First-principles data

With HSE06 on r2SCAN geometries, we obtain for an In atom (bonded to 6 O; 3.77 Å from the defect) at an O vacancy holding one H (charge -1; as H on metal; the missing O was bonded to 1 In, 1 Ga and 1 Zn; nearest metals Ga at 1.4 Å, In at 1.7 Å, Zn at 2.2 Å, Zn at 3.3 Å and In at 3.5 Å) in amorphous InGaZnO4 (remark: such values missed their lab check, which had only other elements; a learned potential made the glass; metals trap two of the electrons, and in HSE06 such forms are almost never as stable as charge +1) a quadrupole coupling C_Q of ¹¹⁵In of -276 MHz.